Calculated properties

[harmonic transition-state theory on rev-vdW-DF2] reaction Ru(tmm)(CO)3* + O* → Ru(tmm)(CO)2* + CO2* on Ru(10-15), tmm: trimethylenemethane (remark: this method missed its lab check on barriers; the path may rise further; only an estimate, as no saddle converged): log10 of the forward rate constant in site⁻¹ s⁻¹ at 200 °C and unit coverages = 0.8, log10 of the forward rate constant in site⁻¹ s⁻¹ at 300 °C and unit coverages = 2.9, log10 of the forward rate constant in site⁻¹ s⁻¹ at 400 °C and unit coverages = 4.5, log10 of the backward rate constant in site⁻¹ s⁻¹ at 300 °C and unit coverages = 3.1
[harmonic transition-state theory on rev-vdW-DF2] RhCl(PF3)(a) → RhCl(a) + PF3(a) on Rh(111) precovered with 2.0 × 10¹⁴ CN/cm², periodic surface cell of 1.01 square nanometres (remark: this method missed its lab check on clean surfaces' barriers; the barrier may be too high, as the path starts above the reactants' lowest state): decadic logarithm of the forward rate coefficient in s⁻¹ at 200 °C = 0.1, decadic logarithm of the forward rate coefficient in s⁻¹ at 300 °C = 2.4, decadic logarithm of the forward rate coefficient in s⁻¹ at 400 °C = 4.0, log10 of the backward rate constant in site⁻¹ s⁻¹ at 300 °C and unit coverages = -1.6
[harmonic transition-state theory on optB88-vdW//rev-vdW-DF2] splitting of chemisorbed RuF2 into adsorbed RuF and a fluorine adatom on Al-terminated RuAl(100) (remark: the same calculation in rev-vdW-DF2 missed its lab check on barriers; the barrier may be too low, as DFT didn't follow the whole path; an earlier saddle may be higher): decadic logarithm of the forward rate coefficient in s⁻¹ at 200 °C = 11.6, decadic logarithm of the forward rate coefficient in s⁻¹ at 300 °C = 11.9, decadic logarithm of the forward rate coefficient in s⁻¹ at 400 °C = 12.1, log10 of the backward rate constant in site⁻¹ s⁻¹ at 300 °C and unit coverages = 7.4
[harmonic transition-state theory on RPBE//rev-vdW-DF2] bond-breaking step that turns adsorbed SiF3N(CH3)2 into adsorbed SiF2N(CH3)2 plus fluorine adatom on Ni/Si-terminated NiSi(111) (remark: the saddle is mainly another motion than the bond's breaking; the reactant is unbound in this method, so this means little): decadic logarithm of the forward rate coefficient in s⁻¹ at 200 °C = 4.4, decadic logarithm of the forward rate coefficient in s⁻¹ at 300 °C = 5.7, decadic logarithm of the forward rate coefficient in s⁻¹ at 400 °C = 6.6
[harmonic transition-state theory on r2SCAN+rVV10//rev-vdW-DF2] the reaction MoO(acac)2* → Mo(acac)2* + O* on Mo(110), acac: acetylacetonate (remark: the same calculation in rev-vdW-DF2 missed its lab check on barriers): decadic logarithm of the forward rate coefficient in s⁻¹ at 200 °C = 5.1, decadic logarithm of the forward rate coefficient in s⁻¹ at 300 °C = 6.5, decadic logarithm of the forward rate coefficient in s⁻¹ at 400 °C = 7.5, log10 of the backward rate constant in site⁻¹ s⁻¹ at 300 °C and unit coverages = -3.2
[harmonic transition-state theory on RPBE//rev-vdW-DF2] TiBr(a) → Ti(a) + Br(a) dissociation step on the Al-terminated Al3Ti(110) facet (remark: the program warned about an electronic state; the saddle has no imaginary mode on a rigid slab): decadic logarithm of the forward rate coefficient in s⁻¹ at 200 °C = -1.4, decadic logarithm of the forward rate coefficient in s⁻¹ at 300 °C = 1.1, decadic logarithm of the forward rate coefficient in s⁻¹ at 400 °C = 2.8
[harmonic transition-state theory on optB88-vdW//rev-vdW-DF2] the reaction SiF3* → SiF2* + F* on Ir(111) (remark: the same calculation in rev-vdW-DF2 missed its lab check on barriers): decadic logarithm of the forward rate coefficient in s⁻¹ at 200 °C = -3.9, decadic logarithm of the forward rate coefficient in s⁻¹ at 300 °C = -0.9, decadic logarithm of the forward rate coefficient in s⁻¹ at 400 °C = 1.2, log10 of the backward rate constant in site⁻¹ s⁻¹ at 300 °C and unit coverages = 9.3
[harmonic transition-state theory on rev-vdW-DF2] splitting of chemisorbed SiBrCH3 into adsorbed SiCH3 and a bromine adatom on Si-terminated NbSi2(10-12) (remark: this method missed its lab check on barriers; the saddle has no imaginary mode on a rigid slab; the surface itself rearranges): decadic logarithm of the forward rate coefficient in s⁻¹ at 200 °C = 12.2, decadic logarithm of the forward rate coefficient in s⁻¹ at 300 °C = 12.2, decadic logarithm of the forward rate coefficient in s⁻¹ at 400 °C = 12.3, log10 of the backward rate constant in site⁻¹ s⁻¹ at 300 °C and unit coverages = 3.9
[harmonic transition-state theory on rev-vdW-DF2] cyclo[CH(O)CHCHCHCH]* → C5H5* + O* on the Co(0001) surface (remark: this method missed its lab check on barriers): decadic logarithm of the forward rate coefficient in s⁻¹ at 200 °C = 9.5, decadic logarithm of the forward rate coefficient in s⁻¹ at 300 °C = 10.2, decadic logarithm of the forward rate coefficient in s⁻¹ at 400 °C = 10.7, log10 of the backward rate constant in site⁻¹ s⁻¹ at 300 °C and unit coverages = -0.5
[harmonic transition-state theory on RPBE//rev-vdW-DF2] Langmuir–Hinshelwood step WCl5* + BH2* → WCl4* + BH2Cl* on W(110) (remark: only an estimate, as no saddle converged): log10 of the forward rate constant in site⁻¹ s⁻¹ at 200 °C and unit coverages = 10.8, log10 of the forward rate constant in site⁻¹ s⁻¹ at 300 °C and unit coverages = 10.8, log10 of the forward rate constant in site⁻¹ s⁻¹ at 400 °C and unit coverages = 10.9, log10 of the backward rate constant in site⁻¹ s⁻¹ at 300 °C and unit coverages = 11.9
[harmonic transition-state theory on RPBE//rev-vdW-DF2] scission of CH3NHC* into CH3NC* and H* on Si-terminated MnP-type RhSi(011) (cell axes ordered b < a < c): decadic logarithm of the forward rate coefficient in s⁻¹ at 200 °C = 3.6, decadic logarithm of the forward rate coefficient in s⁻¹ at 300 °C = 5.3, decadic logarithm of the forward rate coefficient in s⁻¹ at 400 °C = 6.5, log10 of the backward rate constant in site⁻¹ s⁻¹ at 300 °C and unit coverages = 4.1
[harmonic transition-state theory on rev-vdW-DF2] reaction Al(dmap)(CH3)2* → Al(dmap)(CH3)* + CH3* on Cu(111), dmap: 1-dimethylamino-2-propoxide (remark: this method missed its lab check on barriers): decadic logarithm of the forward rate coefficient in s⁻¹ at 200 °C = 6.3, decadic logarithm of the forward rate coefficient in s⁻¹ at 300 °C = 7.3, decadic logarithm of the forward rate coefficient in s⁻¹ at 400 °C = 8.0, log10 of the backward rate constant in site⁻¹ s⁻¹ at 300 °C and unit coverages = 8.0, log10 of the reactive sticking coefficient at 300 °C = -2.7
[harmonic transition-state theory on RPBE//rev-vdW-DF2] CCCCC(a) → CCC(a) + C2(a) at the Si-terminated NiSi2(111) surface (remark: the surface itself rearranges): decadic logarithm of the forward rate coefficient in s⁻¹ at 200 °C = 0.4, decadic logarithm of the forward rate coefficient in s⁻¹ at 300 °C = 2.4, decadic logarithm of the forward rate coefficient in s⁻¹ at 400 °C = 3.8, log10 of the backward rate constant in site⁻¹ s⁻¹ at 300 °C and unit coverages = 6.9
[harmonic transition-state theory on rev-vdW-DF2] C2* decomposition to 2 C* over CoSi(100) with mixed Co–Si termination (remark: this method missed its lab check on barriers; the surface itself rearranges): decadic logarithm of the forward rate coefficient in s⁻¹ at 200 °C = -9.6, decadic logarithm of the forward rate coefficient in s⁻¹ at 300 °C = -5.7, decadic logarithm of the forward rate coefficient in s⁻¹ at 400 °C = -2.9, log10 of the backward rate constant in site⁻¹ s⁻¹ at 300 °C and unit coverages = 4.8
[harmonic transition-state theory on r2SCAN+rVV10//rev-vdW-DF2] the reaction cyclo[CH(SiCl3)CHCHCHCH]* → (Cp)* + SiCl3* on Si-terminated TiSi(210) (axes b < c < a) (remark: the same calculation in rev-vdW-DF2 missed its lab check on barriers): decadic logarithm of the forward rate coefficient in s⁻¹ at 200 °C = 2.6, decadic logarithm of the forward rate coefficient in s⁻¹ at 300 °C = 4.3, decadic logarithm of the forward rate coefficient in s⁻¹ at 400 °C = 5.4, log10 of the backward rate constant in site⁻¹ s⁻¹ at 300 °C and unit coverages = -9.4, log10 of the reactive sticking coefficient at 300 °C = -4.6
[harmonic transition-state theory on rev-vdW-DF2] the reaction AlH(CH3)F* → AlH(CH3)* + F* on Al-terminated Al3Ta(110) (remark: this method missed its lab check on barriers): decadic logarithm of the forward rate coefficient in s⁻¹ at 200 °C = 6.9, decadic logarithm of the forward rate coefficient in s⁻¹ at 300 °C = 8.1, decadic logarithm of the forward rate coefficient in s⁻¹ at 400 °C = 8.9, log10 of the backward rate constant in site⁻¹ s⁻¹ at 300 °C and unit coverages = 13.1, log10 of the reactive sticking coefficient at 300 °C = 0.0